First-principles data

Calculations on a neutral Sn vacancy (VSn) in ordered Sn₀.₅Si₀.₅O₂ (Cmmm, no. 65) (24-atom supercell at +1.5% (001) epitaxial strain ({001} in tetragonal indexing), pure-element chemical potentials) with r2SCAN (remark: doubtful: it includes the strain energy of another functional's geometry) yield an energy of formation of 9.95 eV. With vdW-DF-C09, we obtain for a neutral O vacancy (VO) (site 2 of 2) in ordered Mg₀.₅Zn₀.₅O (Pmc2₁, no. 26) (32-atom cell, μ_i = μ_i(pure element)) (remark: doubtful: it includes the strain energy of another functional's geometry) an energy of formation of 5.09 eV. Calculations on a neutral V vacancy in VNbC2 (P-6m2) (36-atom cell, from the pure elements) with PBEsol yield an energy of formation of 4.59 eV. Calculations on a neutral S vacancy (next to 2 Nb and 1 W) in a sheet of NbW2S6 (27-atom cell, from the pure elements) with r2SCAN yield an energy of formation of 3.16 eV. Calculations on a neutral Cl vacancy (VCl) (next to 2 Br, 4 Cl, 4 Cs and 4 Rb) in Cs₃Rb₃Cl₃IBr₂ (Cmm2, no. 35) (36-atom cell, μ_i = μ_i(pure element)) with r2SCAN (remark: doubtful: it includes the strain energy of another functional's geometry) yield an energy of formation of 4.90 eV. With PBE, we obtain for a neutral Li-on-In antisite (LiIn) in LiIn (Pm3̄m, no. 221) (32-atom supercell, In-rich conditions) an energy of formation of 0.71 eV. Calculations on neutral interstitial Mo (Moᵢ) in ordered MoS₀.₅Se₁.₅ (P3m1, no. 156) (24-atom cell, μ_i = μ_i(pure element)) with PBE+D3(BJ) yield an energy of formation of 2.95 eV. With PBE, we obtain for a neutral Ti-on-Ge antisite (TiGe) (next to 4 Hf, 2 Si and 3 Ti) in ordered Hf₀.₅Ti₀.₅Si₀.₅Ge₀.₅ (P1, no. 1) (32-atom cell, μ_i = μ_i(pure element)) (remark: doubtful: it includes the strain energy of another functional's geometry) an energy of formation of 2.36 eV. Calculations on a neutral Pt vacancy in Pt2Pd2GeSi (Pmmm) (24-atom cell, from the pure elements) with r2SCAN yield an energy of formation of 1.49 eV. Calculations on a neutral Te vacancy (VTe) in ordered Mo₀.₅W₀.₅STe (P6̄m2, no. 187) (-0.75% biaxial strain in the (0001) plane of the ordered structure, 24-atom supercell, referenced to the pure elements) with optB88-vdW (remark: doubtful: it includes the strain energy of another functional's geometry) yield an energy of formation of 0.74 eV. Calculations on a neutral O vacancy (VO) (next to 2 Mg and 4 Ni) in MgNiO₂ (C2/m, no. 12) (24-atom cell, μ_i = μ_i(pure element)) with vdW-DF2 (remark: doubtful: it includes the strain energy of another functional's geometry) yield an energy of formation of 3.83 eV. Calculations on a neutral Si-on-Zr antisite in reidite (ZrSiO4) (I41/a) (24-atom cell, from the pure elements) with LDA (remark: doubtful: it includes the strain energy of another functional's geometry) yield an energy of formation of 6.55 eV. Calculations on a neutral Al interstitial in InAl4P5 (Cm) (30-atom cell, from the pure elements) with LDA (remark: doubtful: it includes the strain energy of another functional's geometry) yield an energy of formation of 3.22 eV. With SevenNet-l3i5 (machine-learned potential), we obtain for a neutral F interstitial (Fᵢ) in In₂AlP₃ (P3m1, no. 156) (24-atom cell, μ_i = μ_i(pure element)) an energy of formation of -2.81 eV. With PET-MAD-S 1.6 (machine-learned potential), we obtain for a neutral Ca-on-La antisite (CaLa) in CaLaCd₂ (Fm3̄m, no. 225) (32-atom cell, μ_i = μ_i(pure element)) an energy of formation of 0.18 eV. With SCAN, we obtain for a neutral Ga vacancy (VGa) in Ga₂AlAs₂P (I4̄m2, no. 119) (30-atom cell, μ_i = μ_i(pure element)) (remark: doubtful: it includes the strain energy of another functional's geometry) an energy of formation of 4.40 eV.